First-principles data

formula, symmetry, case, functional, remark, result
cobalt ditelluride(100) surface, C2/m, 9.6 Å film, r2SCAN+rVV10, -, specific surface energy 0.69 J/m²
Sr9LaPd4In2, C2/m, far pair, vdW-DF-cx, doubtful: it includes the strain energy of another functional's geometry, pair interaction energy (negative = attractive) 0.064 eV
PtS2, R-3m, "sheet, 3 layers", rev-vdW-DF2, -, IP 5.82 eV
InGa2AlO6, R-3, -, TM, -, hole conductivity effective mass (directional harmonic mean) 1.864 m₀